When a free-standing (001) film of 6 cation layers cut from tetragonal (P42/nmc) HfO2 (indexed on a 3.6 × 3.6 × 5.2 Å cell, with 1 HCl taken up on each face per 25 Å² cell) is calculated with r²SCAN+rVV10 (remark: not checked against measurements; the film left that phase as it relaxed, and what it became depends on the search; sensitive to the arrangement of H), the effective coordination number in cation layer 1 (counted from the face with the higher vacuum level) is 6.0, the effective coordination number in cation layer 2 (counted from the face with the higher vacuum level) is 6.5, the effective coordination number in cation layer 3 (counted from the face with the higher vacuum level) is 6.6, the effective coordination number in cation layer 4 (counted from the face with the higher vacuum level) is 6.6, the effective coordination number in cation layer 5 (counted from the face with the higher vacuum level) is 6.6 and the effective coordination number in cation layer 6 (counted from the face with the higher vacuum level) is 5.4.